First-principles data

formula	case	method	remark	result
a-AlN	substitutional Ge impurity at the Al site, site-averaged, EF at the VBM, chemical potentials referenced to elemental Ge and fcc Al	r2SCAN	the same calculation in HSE06 failed its lab check in oxides; a learned potential made the glass	formation energy (charge +1) 1.90 eV; formation energy (charge 0) 3.57 eV; formation energy (charge -1) 5.01 eV
amorphous Zn53Ga47 oxide	-	r2SCAN	a learned potential made the glass	static dielectric constant 12.262
a-AgSiS (atomic ratio Ag:Si:S = 20:23:57)	-	r2SCAN+rVV10	a learned potential made the glass	density 3.49 g/cm³
a-In13.9Sn13.9Mg11.9O60.4	-	r2SCAN	a learned potential made the glass	static dielectric constant 13.481
a-TiO2	substitutional Sb impurity at the Ti site, averaged over sites	r2SCAN	the same calculation in HSE06 failed its lab check; a learned potential made the glass	transition level above valence band (+1/0) 2.87 eV; transition level above valence band (0/-1) 1.72 eV; transition level above valence band (+1/-1) 2.30 eV
a-GeTeSe (atomic ratio Ge:Te:Se = 34:45:21)	-	r2SCAN+rVV10	a learned potential made the glass	harmonic heat capacity (100 K) 0.192 J/(g K); harmonic heat capacity (150 K) 0.220 J/(g K); harmonic heat capacity (200 K) 0.233 J/(g K); harmonic heat capacity (250 K) 0.239 J/(g K); harmonic heat capacity (300 K) 0.243 J/(g K); harmonic heat capacity (400 K) 0.247 J/(g K)
a-Ta24Ti5.3O70.7	-	r2SCAN+rVV10	a learned potential made the glass; this method failed its lab check; its conductivities tend to be low	Allen-Feldman thermal conductivity (600 K) 0.823 W/(m K)
a-La22.6Si14.5O62.9	-	r2SCAN+rVV10	a learned potential made the glass	Cahill-Pohl minimum thermal conductivity at 300 K 0.81 W/(m K); Cahill-Pohl minimum thermal conductivity at high temperature 0.89 W/(m K); longitudinal speed of sound 4.75 km/s; transverse speed of sound 2.44 km/s